compound; system; theory; remark; result
(0001) surface of AlN with three fluorine atoms for every four outermost aluminum atoms; "surface Al atom (bonded to 3 N, and to C of the adsorbate; 1.6 Å below the adsorbate-free surface's top heavy atom) beside reacted GaMe3 (split into C2H6Ga (on Al and F) and CH3 (on Al)), θ = 1.00 nm⁻²"; r2SCAN ΔSCF on r2SCAN+rVV10 geometries; "its lab check passed, but had no case like this; the slab has an unscreened polarization field; the slab's own field lowers the top's lines by roughly 0.55 eV against the substrate's; other products may be lower"; "XPS chemical shift of Al 2p3/2 from the substrate component -0.92 eV; Al 2p3/2 initial-state shift vs. the substrate line -1.06 eV"
hydroxylated α-Al2O3(1-102), with 4.1 terminal OH and 4.1 bridging OH per nm²; "surface Al atom (bonded to 5 O, and to O of the adsorbate; 1.7 Å below the adsorbate-free surface's top heavy atom) beside intact adsorbed MeOH, coverage 0.82 per nm²"; r2SCAN ΔSCF on r2SCAN+rVV10 geometries; -; "XPS chemical shift of Al 2p3/2 from the substrate component 0.24 eV; Al 2p3/2 initial-state shift vs. the substrate line 0.04 eV; final-state term of ΔEB(Al 2p3/2) relative to the substrate peak 0.20 eV"